the Rb5H4Cl (001) surface (I4/mmm) (12.4 Å thick layer) was studied in PBE+D3(BJ), where its electron affinity equals 0.78 eV. In experiments on Al2O3 (phase not stated), the electron affinity is 1.92 eV. Within HSE, the theta-aluminum(III) oxide (100) surface (17.4 Å thick layer) is found to have an electron affinity of 2.19 eV. Within GGA-PBE, the ordered Mg0.5Zn0.5F2 (100) surface (Cmmm) (13.4 Å thick layer) is found to have an electron affinity of 4.67 eV. A two-dimensional (2D) nanosheet of Janus PtSSe (2-layer-thick film) was studied in PBE+D3(BJ) (remark: doubtful), where its electron affinity equals 4.24 eV.